When an O interstitial in A-type La2O3 (charge -1, spin 1/2, about C2h symmetry, nucleus: O with 4 La at 2.35 to 2.41 Å and 1 O at 2.47 Å, 2.47 Å from the atom with the most spin, mean of 2 alike) is calculated with r2SCAN on HSE06 geometries (remark: this charge is never the stable one; in a test radical the isotropic part was over 25% off the all-electron value), the ¹⁷O hyperfine coupling (A_xx + A_yy + A_zz)/3 is -26.3 MHz and the anisotropic part b of the ¹⁷O hyperfine interaction (A∥ = a_iso + 2b) is -20.5 MHz.

We ran PBEsol on HSE06 geometries on the C-F pair (C_O–F_i) in α-quartz SiO2 (charge 0, spin 1/2, about C1 symmetry, nucleus: O with 2 Si at 1.61 Å, 2.86 Å from the atom with the most spin) and found that its ¹⁷O hyperfine coupling (A_xx + A_yy + A_zz)/3 is -2.79 MHz, its anisotropic part b of the ¹⁷O hyperfine interaction (A∥ = a_iso + 2b) is -3.71 MHz, its C_Q(¹⁷O) is -4.77 MHz and its atomic spin population (Voronoi partitioning) is 0.022 electrons.

We ran DD-PBE0 on HSE06 geometries on interstitial N in beta-Ga2O3 (space group C2/m) (charge +2, spin 1/2, about C1 symmetry, nucleus: O with 1 N at 1.35 Å and 2 Ga at 2.00 to 2.21 Å, 1.35 Å from the atom with the most spin) and found that its ¹⁷O hyperfine coupling (A_xx + A_yy + A_zz)/3 is -21.1 MHz, its anisotropic part b of the ¹⁷O hyperfine interaction (A∥ = a_iso + 2b) is -26.1 MHz, its C_Q(¹⁷O) is -12.2 MHz and its atomic spin population (Voronoi partitioning) is 0.137 electrons.

We ran r2SCAN on HSE06 geometries on C on N's site next to a vacancy of N in Si2N2O (space group Cmc21) (charge -1, spin 1/2, about C1 symmetry, nucleus: O with 2 Si at 1.62 to 1.64 Å, 1.64 Å from the atom with the most spin) (remark: in a test radical the isotropic part was over 25% off the all-electron value) and found that its ¹⁷O hyperfine coupling (A_xx + A_yy + A_zz)/3 is -34.7 MHz and its anisotropic part b of the ¹⁷O hyperfine interaction (A∥ = a_iso + 2b) is -6.58 MHz.

When Si on Hf's site next to a vacancy of O in monoclinic HfO2 (space group P21/c) (charge +1, spin 1/2, on the O site with 3 Hf at a mean 2.08 Å, about C1 symmetry, nucleus: O with 4 Hf at 2.11 to 2.30 Å, 2.11 Å from the atom with the most spin) is calculated with PBEsol on HSE06 geometries (remark: this charge is never the stable one), the ¹⁷O hyperfine coupling (A_xx + A_yy + A_zz)/3 is -12.3 MHz, the anisotropic part b of the ¹⁷O hyperfine interaction (A∥ = a_iso + 2b) is -1.79 MHz, the C_Q(¹⁷O) is -0.67 MHz and the atomic spin population (Voronoi partitioning) is 0.014 electrons.

We ran DD-PBE0 on HSE06 geometries on the vacancy-vacancy pair (V_O–V_O) in cubic Y2O3 (charge +1, spin 1/2, about C2 symmetry, nucleus: O with 4 Y at 2.18 to 2.35 Å, 5.45 Å from the atom with the most spin, mean of 2 alike) and found that its ¹⁷O hyperfine coupling (A_xx + A_yy + A_zz)/3 is -6.03 MHz, its anisotropic part b of the ¹⁷O hyperfine interaction (A∥ = a_iso + 2b) is -0.93 MHz, its C_Q(¹⁷O) is -0.74 MHz and its atomic spin population (Voronoi partitioning) is 0.006 electrons.

We ran r2SCAN on HSE06 geometries on the O-O pair (O_i–O_i) in alpha-Al2O3 (charge -1, spin 1/2, about C1 symmetry, nucleus: O with 3 Al at 1.82 to 1.92 Å and 1 O at 1.90 Å, part of the defect, 1.9 Å from the atom with the most spin) (remark: this charge is never the stable one; in a test radical the isotropic part was over 25% off the all-electron value) and found that its ¹⁷O hyperfine coupling (A_xx + A_yy + A_zz)/3 is -76.6 MHz and its anisotropic part b of the ¹⁷O hyperfine interaction (A∥ = a_iso + 2b) is -76.3 MHz.

When N in an interstitial position in wurtzite ZnO (space group P6_3mc) (charge +1, spin 1, about Cs symmetry, nucleus: O with 4 Zn at 1.92 to 1.98 Å, 2.95 Å from the atom with the most spin, mean of 2 alike) is calculated with PBEsol on HSE06 geometries, the ¹⁷O hyperfine coupling (A_xx + A_yy + A_zz)/3 is -5.44 MHz, the anisotropic part b of the ¹⁷O hyperfine interaction (A∥ = a_iso + 2b) is -2.63 MHz, the C_Q(¹⁷O) is -0.91 MHz and the atomic spin population (Voronoi partitioning) is 0.031 electrons.

We ran r2SCAN on HSE06 geometries on Mg on In's site in bixbyite In2O3 (space group Ia-3) (charge +1, spin 1, on the In site with 6 O at a mean 2.19 Å, about C1 symmetry, nucleus: O with 1 Mg at 2.06 Å and 2 In at 2.26 to 2.28 Å, 3.08 Å from the atom with the most spin) (remark: a lower, rearranged state exists; in a test radical the isotropic part was over 25% off the all-electron value) and found that its ¹⁷O hyperfine coupling (A_xx + A_yy + A_zz)/3 is -40.4 MHz and its anisotropic part b of the ¹⁷O hyperfine interaction (A∥ = a_iso + 2b) is -45.7 MHz.

When the vacancy-vacancy pair (V_Mg–V_O) in MgO (space group Fm-3m) (charge -1, spin 1/2, about C4v symmetry, nucleus: O with 5 Mg at 1.99 to 2.06 Å, 4.81 Å from the atom with the most spin, mean of 4 alike) is calculated with PBEsol on HSE06 geometries, the ¹⁷O hyperfine coupling (A_xx + A_yy + A_zz)/3 is -8.66 MHz, the anisotropic part b of the ¹⁷O hyperfine interaction (A∥ = a_iso + 2b) is -1.52 MHz, the C_Q(¹⁷O) is 1.24 MHz and the atomic spin population (Voronoi partitioning) is 0.014 electrons.

We ran r2SCAN on HSE06 geometries on substitutional N on the O site in quartz-type GeO2 (charge +1, spin 1, about C1 symmetry, nucleus: O with 2 Ge at 1.72 to 1.76 Å, 2.85 Å from the atom with the most spin) (remark: a lower, rearranged state exists; in a test radical the isotropic part was over 25% off the all-electron value) and found that its ¹⁷O hyperfine coupling (A_xx + A_yy + A_zz)/3 is -2.08 MHz and its anisotropic part b of the ¹⁷O hyperfine interaction (A∥ = a_iso + 2b) is -2.27 MHz.

We ran DD-PBE0 on HSE06 geometries on a Ga monovacancy in InGaZnO4 (space group P2/m) (Ga and Zn ordered in rows, charge -2, spin 1/2, about Cs symmetry, nucleus: O with 2 Zn at 1.97 Å and 1 Ga at 2.15 Å, with the most spin) (remark: this charge is never the stable one; a lower, rearranged state exists; the state is in doubt) and found that its ¹⁷O hyperfine coupling (A_xx + A_yy + A_zz)/3 is -50.9 MHz, its anisotropic part b of the ¹⁷O hyperfine interaction (A∥ = a_iso + 2b) is -128 MHz, its C_Q(¹⁷O) is -14.3 MHz and its atomic spin population (Voronoi partitioning) is 0.876 electrons.

We ran DD-PBE0 on HSE06 geometries on substitutional C on the O site in monoclinic ZrO2 (space group P2_1/c) (charge +3, spin 1/2, on the O site with 3 Zr at a mean 2.09 Å, about C1 symmetry, nucleus: O with 4 Zr at 2.14 to 2.32 Å, 2.56 Å from the atom with the most spin) and found that its ¹⁷O hyperfine coupling (A_xx + A_yy + A_zz)/3 is -10.8 MHz, its anisotropic part b of the ¹⁷O hyperfine interaction (A∥ = a_iso + 2b) is -2.87 MHz, its C_Q(¹⁷O) is -0.97 MHz and its atomic spin population (Voronoi partitioning) is 0.022 electrons.

We ran HSE06 on substitutional Mg on the Sn site in cassiterite (SnO2) (charge -1, spin 1/2, about Cs symmetry, nucleus: O with 2 Sn at 2.14 to 2.17 Å and 1 Mg at 2.20 Å, with the most spin) and found that its ¹⁷O hyperfine coupling (A_xx + A_yy + A_zz)/3 is -50.6 MHz, its anisotropic part b of the ¹⁷O hyperfine interaction (A∥ = a_iso + 2b) is -132 MHz, its C_Q(¹⁷O) is -14.0 MHz, its electric field gradient asymmetry parameter is 0.38, its atomic spin population (Voronoi partitioning) is 0.904 electrons and its s-orbital spin population in the atom's PAW sphere is 0.013 electrons.

We ran HSE06 on substitutional Cu on the Hf site in HfZrO4 (space group Pc) (polar orthorhombic phase, Hf and Zr in alternate (001) planes, charge +1, spin 2, about C1 symmetry, nucleus: O with 2 Zr at 2.11 to 2.23 Å, 1 Hf at 2.21 Å and 1 Cu at 2.22 Å, 2.22 Å from the atom with the most spin) (remark: this charge is never the stable one; a lower, rearranged state exists) and found that its ¹⁷O hyperfine coupling (A_xx + A_yy + A_zz)/3 is -6.33 MHz, its anisotropic part b of the ¹⁷O hyperfine interaction (A∥ = a_iso + 2b) is -3.66 MHz, its C_Q(¹⁷O) is -1.62 MHz, its electric field gradient asymmetry parameter is 0.51, its atomic spin population (Voronoi partitioning) is 0.087 electrons and its s-orbital spin population in the atom's PAW sphere is 0.004 electrons.